Task: estimate the r2SCAN with HSE06's shift result for non-crystalline 78.9SnO2–15.8WO3–5.3In2O3 (mol%) (remark: a learned potential made the glass).
Answer: calculated optical band gap Eg from the Tauc plot 3.00 eV and index of refraction at 633 nm 2.087

Task: estimate the r2SCAN with HSE06's shift result for non-crystalline Ge36As16Te31Se17 (remark: a learned potential made the glass; this method failed a lab check: Tauc gap, between like materials).
Answer: calculated optical band gap Eg from the Tauc plot 0.731 eV

Task: estimate the r2SCAN with HSE06's shift result for non-crystalline 78TiO2–22HfO2 (mol%) (remark: a learned potential made the glass).
Answer: calculated optical band gap Eg from the Tauc plot 4.09 eV and index of refraction at 633 nm 2.374

Q: What does r2SCAN with HSE06's shift give for amorphous Ge34As10Se28Te28 (remark: a learned potential made the glass; this method failed a lab check: Tauc gap, between like materials)?
A: The calculated optical band gap Eg from the Tauc plot is 0.792 eV.

Task: estimate the r2SCAN with HSE06's shift result for non-crystalline Hf0.61Zr0.2Si0.19O1.31N0.46 (remark: a learned potential made the glass).
Answer: calculated optical band gap Eg from the Tauc plot 3.89 eV and index of refraction at 633 nm 2.213

Task: estimate the r2SCAN with HSE06's shift result for amorphous Si oxynitride with 54% N (remark: a learned potential made the glass).
Answer: calculated optical band gap Eg from the Tauc plot 4.85 eV and index of refraction at 633 nm 1.818

Task: estimate the r2SCAN with HSE06's shift result for non-crystalline Sb36Ge31Se33 (remark: a learned potential made the glass; this method failed a lab check: Tauc gap, between like materials).
Answer: calculated optical band gap Eg from the Tauc plot 0.291 eV

Task: estimate the r2SCAN with HSE06's shift result for non-crystalline As30Se50Te20 (remark: a learned potential made the glass; this method failed a lab check: Tauc gap, between like materials).
Answer: calculated optical band gap Eg from the Tauc plot 1.14 eV

Q: What does r2SCAN with HSE06's shift give for amorphous Ge35As33Se32 (remark: a learned potential made the glass; this method failed a lab check: Tauc gap, between like materials)?
A: The calculated optical band gap Eg from the Tauc plot is 0.892 eV.

Task: estimate the r2SCAN with HSE06's shift result for non-crystalline As30Sb27Se43 (remark: a learned potential made the glass; this method failed a lab check: Tauc gap, between like materials).
Answer: calculated optical band gap Eg from the Tauc plot 0.986 eV

Q: What does r2SCAN with HSE06's shift give for non-crystalline 74.1La2O3–21.4SiO2–4.5Al2O3 (mol%) (remark: a learned potential made the glass)?
A: The calculated optical band gap Eg from the Tauc plot is 5.14 eV and the index of refraction at 633 nm is 2.009.

Q: What does r2SCAN with HSE06's shift give for non-crystalline 23.5In2O3–42SnO2–22.2WO3–12.3SiO2 (mol%) (remark: a learned potential made the glass)?
A: The calculated optical band gap Eg from the Tauc plot is 3.43 eV and the index of refraction at 633 nm is 2.008.